{"formula": "m-HfO₂(001), bare and reconstructed, then with O replaced by 2 F at 8.5 per nm²", "case": "recoil ejection of HfF5 from the surface, kick along the outward normal to the group HfF5 as a whole with ligands that it shared with its neighbours, which has 1 Hf-O, 1 Hf-F and 5 F-Hf bonds to the surface and whose Hf lies 1.57 Å below the highest atom, 1.06 nm² cell at 0 K, one trajectory after a recoil of 9.425 eV", "xc": "r²SCAN molecular dynamics", "remark": "may be off, as the trajectory didn't conserve energy well", "angle of its flight from the normal (as the HfF4 comes clear) [degrees]": 34, "kinetic energy of its lateral motion (as the HfF4 comes clear) [eV]": 0.30, "kinetic energy of its rotation and vibration (as the HfF4 comes clear) [eV]": 0.80, "kinetic energy of the slab (as the HfF4 comes clear) [eV]": 1.90, "largest displacement in the slab (as the HfF4 comes clear) [Å]": 1.29}